beta-Ga2O3 [C2/m], W on Ga's site, octahedral Ga site, charge +2, 1 unpaired electron, no free-carrier scattering, 1e20 defects/cm³ by HSE06 (partly with r2SCAN force constants) + T-matrix and Boltzmann transport (remark: the same calculation in r2SCAN missed its lab check on dopants that give free carriers; the defect's scattering is probably a little low; leaves out scattering by the defect's spin or reorientation) -> mean phonon-defect scattering rate from the force-constant change alone (1.5 THz) 1.7 ns⁻¹, mean phonon-defect scattering rate from the force-constant change alone (2 THz) 13 ns⁻¹, mean phonon-defect scattering rate from the force-constant change alone (3 THz) 85 ns⁻¹, mean phonon-defect scattering rate from the force-constant change alone (4 THz) 71 ns⁻¹, mean phonon-defect scattering rate from the force-constant change alone (6 THz) 67 ns⁻¹
ZnInGaO₄ [R3m, #160], Gd incorporated on the Zn sublattice, ordered approximant, net defect charge +1 e, 1×10²⁶ defects/m³, e-ph scattering omitted by HSE06 (partly with r2SCAN force constants) + T-matrix and Boltzmann transport (remark: the same calculation in r2SCAN missed its lab check on dopants that give free carriers; the defect's scattering is probably a little low; the real, disordered material conducts heat much less well) -> mean phonon-defect scattering rate from the force-constant change alone (0.5 THz) 0.062 ns⁻¹, mean phonon-defect scattering rate from the force-constant change alone (1 THz) 0.98 ns⁻¹, mean phonon-defect scattering rate from the force-constant change alone (1.5 THz) 8.5 ns⁻¹, mean phonon-defect scattering rate from the force-constant change alone (2 THz) 12 ns⁻¹, mean phonon-defect scattering rate from the force-constant change alone (3 THz) 53 ns⁻¹, mean phonon-defect scattering rate from the force-constant change alone (4 THz) 23 ns⁻¹
α-Al₂O₃ [R-3c, #167], H incorporated on the O sublattice, 1×10²⁰ defects per cm³, -2 charge state, spin 1/2, H relaxed to an interstitial-like position next to its vacated site, excluding scattering by free carriers by HSE06 (partly with r2SCAN force constants) + T-matrix and Boltzmann transport (remark: the same calculation in r2SCAN missed its lab check on dopants that give free carriers; the defect's scattering is probably a little low; leaves out scattering by the defect's spin or reorientation) -> mean phonon-defect scattering rate from the force-constant change alone (2 THz) 5.5 ns⁻¹, mean phonon-defect scattering rate from the force-constant change alone (3 THz) 65 ns⁻¹, mean phonon-defect scattering rate from the force-constant change alone (4 THz) 260 ns⁻¹, mean phonon-defect scattering rate from the force-constant change alone (6 THz) 220 ns⁻¹, mean phonon-defect scattering rate from the force-constant change alone (8 THz) 190 ns⁻¹, mean phonon-defect scattering rate from the force-constant change alone (12 THz) 220 ns⁻¹